Computed values

Crystal  Symmetry  System  Theory  Result
AgNiAlBr6  R3  compare: mixture  RPBE  volume calculated with the RPBE functional 34.24 Å3/atom; ΔEf (RPBE) -0.668 eV per atom; largest atomic magnetic moment calculated with the RPBE functional 1.44 μ_B
rhombohedral LuScO₂  R3̄m  compare: mixture  RPBE  volume calculated with the RPBE functional 16.63 Å3/atom; ΔEf (RPBE) -2.731 eV per atom
monoclinic MgZrNi₃ZnSb₃  Cm  compare: mixture  RPBE  volume calculated with the RPBE functional 19.26 Å3/atom; ΔEf (RPBE) -0.441 eV per atom
Os3Ir2ZnSi4  R-3m  compare: mixture  RPBE  volume calculated with the RPBE functional 13.34 Å3/atom; ΔEf (RPBE) -0.319 eV per atom